Simulation summary

Task: estimate the GGA-PBEsol result for Zr6RuCd2 (P-62m).
Answer: heat of formation -0.17 eV per atom

Q: What does PBEsol+D3 give for Ca4Cd2As2BiSb (Cm) (remark: doubtful: it includes the strain energy of another functional's geometry)?
A: The heat of formation is -0.89 eV per atom.